formula & symmetry & method & result \\
\hline
Na2AuZn3 & R-3m & DFT (r2SCAN) & mean Bader charge (Na) 0.79 e; mean Bader charge (Au) -1.10 e; mean Bader charge (Zn) -0.16 e \\
La$_3$FeSi$_3$ & C2/m & DFT (r2SCAN) & mean Bader charge (La) 1.25 e; mean Bader charge (Fe) -0.17 e; mean Bader charge (Si) -1.19 e \\